compound & symmetry & case & functional & remark & result \\
\hline
hexagonal AlCuMg & P6̄2m, No. 189 & - & r2SCAN+SOC & - & density of states within about 0.2 eV of the Fermi level 0.326 states/eV per atom \\
monoclinic OSiTi₄ & P2/m, No. 10 & - & PBEsol+DMFT & - & largest lasting moment of a d shell in the paramagnet 0.242 μB; largest instantaneous moment of a d shell 1.663 μB; mass enhancement of the quasiparticles 1.249 \\
rhombohedral Al₄AsP₃ & R3m, No. 160 & ε_biax = -1.5% in the (0001) plane, all other strains zero & r2SCAN+D3(BJ) & - & computed smallest direct gap 2.553 eV \\
tetragonal BaFGaSi & P4/nmm, No. 129 & - & PBEsol & without LO-TO splitting & highest zone-center phonon frequency 301 cm-1 \\
tetragonal Au₂Pd₂Sn & I4/mmm, No. 139 & in the Pd₂Au₂Al lattice & PBEsol & - & resistivity from phonons at 300 K (in the basal plane) 5.919 μΩ cm; resistivity from phonons at 300 K (along c) 6.393 μΩ cm; electron-phonon coupling constant λ 0.237; electrons' mean free path at 300 K 18.00 nm \\
tetragonal BiNa₃Se₄ & I4̄2m, No. 121 & - & r2SCAN & - & hole mass (harmonic mean over directions) 1.557 m_e \\
tetragonal NiPdPt₂ & P4/mmm, No. 123 & - & PBEsol & - & bulk modulus 245 GPa \\
tetragonal NbSi₄W & P4/nmm, No. 129 & - & LDA & - & formation energy -0.49 eV/atom \\
SrCu2P & I-4m2 & - & SCAN+rVV10 & doubtful: it includes the strain energy of another functional's geometry & formation energy -0.46 eV/atom \\
rhombohedral CMgTa₂ & R3̄m, No. 166 & - & LDA (VWN) & - & density of states within about 0.2 eV of the Fermi level 0.475 states/eV per atom; mean Fermi velocity 2.884 10⁵ m/s \\
triclinic Hg₆S₂SeTe₃ & P1, No. 1 & - & r2SCAN & - & mean distance from Te to its 4 nearest neighbours 2.829 Å \\
Mg2HgZnTe4 & Pmm2 & - & r2SCAN & - & mean electronic relative permittivity 7.057; long-wavelength refractive index (mean over directions) 2.656 \\